At the HSE level, a two-dimensional crystal of TiSnPtS6 (Cm, no. 8) (1L) (remark: doubtful) shows an electron band mass of 0.64 m0.
At the rev-vdW-DF2 level, diphosphorus trisulfide (Pnma, no. 62) shows an electron band mass of 0.34 m0.
At the HSE12 level, HfS2Br2 (C2/m) (remark: doubtful) shows an electron band mass of 2.12 m0.
According to GGA-PBEsol, LiMnCl3 (R-3, no. 148) (remark: doubtful) has an electron band mass of 3.27 m0.
At the r2SCAN+rVV10 level, a two-dimensional crystal of In7GaSe5S3 (Pm, no. 6) (1L) shows an electron band mass of 0.22 m0.
At the r²SCAN level, CsKMgSnS4 (I222, no. 23) shows an electron band mass of 0.44 m0.
According to GGA-PBEsol, SrTeF6 (C2/m, no. 12) (remark: doubtful) has an electron band mass of 1.13 m0.
According to optPBE-vdW, Ag2CdSiS2Se2 (Fmm2) has an electron band mass of 0.13 m0.
According to r²SCAN, Sr4LiAg3Te4F4 (I-42m, no. 121) has an electron band mass of 0.27 m0.
According to r²SCAN, Mg2MnSe3 (Imm2, no. 44) (remark: not the ground state; doubtful) has an electron band mass of 0.19 m0.
At the HISS level, a sheet of ScBiSb2Se6 (Cm) (2 layers) shows an electron band mass of 0.20 m0.
According to r2SCAN+rVV10, In2TaNbO8 (P2) has an electron band mass of 1.25 m0.